amorphous TiO2 with 4.1 OH per nm², reaction Hf(MeCp)2Me(OMe) → Hf(MeCp)2(OMe)* + Me* (Hf(MeCp)2Me(OMe) = methoxo(methyl)bis(methylcyclopentadienyl)hafnium), 1.46 nm² cell
functional: r2SCAN+rVV10
remark: one patch of a glass that a learned potential made; the saddle covers only part of the step
Bader charge of the reacting Ti atom at the transition state: 2.34 e
Bader charge of the reacting O atom at the transition state: -1.21 e
Bader charge of the reacting Hf atom at the transition state: 2.28 e
Bader charge of the reacting C atom at the transition state: -0.49 e

bare TiN(100) slab, reaction NMe3 → C3H8N* + H* (by C-H scission, on the surface's metal atoms; NMe3 = trimethylamine), slab cell with a surface area of 1.16 nm²
functional: r2SCAN+rVV10
Bader charge of the reacting Ti atom at the transition state: 1.83 e
Bader charge of the reacting C atom at the transition state: 0.07 e
Bader charge of the reacting H atom at the transition state: -0.23 e

bare C54-TiSi2(001), reaction Ru(EtCp)(NC4H4) → Ru(EtCp)* + NC4H4* (Ru(EtCp)(NC4H4) = (ethylcyclopentadienyl)(pyrrolyl)ruthenium), 1.57 nm² cell
functional: r2SCAN+rVV10
remark: the slab has a lower form
Bader charge of the reacting Ti atom at the transition state: 1.45 e
Bader charge of the reacting Si atom at the transition state: -0.20 e
Bader charge of the reacting Ru atom at the transition state: -0.33 e
Bader charge of the reacting N atom at the transition state: -1.34 e

α-cristobalite SiO2(101) with 4.9 single silanols per nm², etch step (*O)3Ti(OH) + HF(g) → (*O)3TiF + H2O(g) (HF replacing OH; Ti in place of the reacting Si atom), 1.63 nm² cell
functional: r2SCAN+rVV10
remark: the saddle covers only a later part of the step; charges from the smooth valence density
Bader charge of the reacting Ti atom at the transition state: 2.34 e
Bader charge of the reacting O atom at the transition state: -1.31 e
Bader charge of the reacting F atom at the transition state: -0.66 e
Bader charge of the reacting H atom at the transition state: 0.65 e